Simulation summary

With r²SCAN + spin-orbit coupling, we obtain for Ag₂Te₂O₇ (Imma) (remark: The undoped crystal's own electrons and holes change the coefficient by 10 μV/K or more up to 10²¹ per cm³ at 300 K, up to 10²¹ at 600 K and up to 10²¹ at 900 K, and the second set's often at heavier doping and lower temperature too. Those values, of which some even have their sign reversed, hang on the overlap, and on giving electrons and holes the same relaxation time. r2SCAN can close a real gap. HSE06 gives these bands a gap of 0.65 eV; The holes are so heavy that they may hop rather than move in bands, which the calculation assumes) a thermopower S (undoped, T = 300 K) of -67 μV K⁻¹, a thermopower S (undoped, T = 600 K) of -81 μV K⁻¹ and a thermopower S (undoped, T = 900 K) of -88 μV K⁻¹.
With r²SCAN + spin-orbit coupling, we obtain for BaIn (Cmcm) (remark: The undoped crystal's own electrons and holes change the coefficient by 10 μV/K or more up to 10²¹ per cm³ at 300 K, up to 10²¹ at 600 K and up to 10²¹ at 900 K, and the second set's often at heavier doping and lower temperature too. Those values, of which some even have their sign reversed, hang on the overlap, and on giving electrons and holes the same relaxation time. r2SCAN can close a real gap. HSE06 gives these bands no gap) a c-axis Seebeck coefficient αc (undoped, T = 300 K) of 0 μV K⁻¹, a c-axis Seebeck coefficient αc (undoped, T = 600 K) of -6 μV K⁻¹ and a c-axis Seebeck coefficient αc (undoped, T = 900 K) of -14 μV K⁻¹.